Computed values

At the PBEsol on HSE06 geometries level, substitutional beryllium on the boron site adjacent to substitutional beryllium on the boron site in hexagonal boron nitride (in the +1 charge state with spin 3/2, roughly C1 point symmetry, at the measured lattice) shows a net spin magnetization summed over all B sites of 0.01 electrons, a net spin magnetization summed over all Be sites of 0.04 electrons and a net spin magnetization summed over all N sites of 2.95 electrons.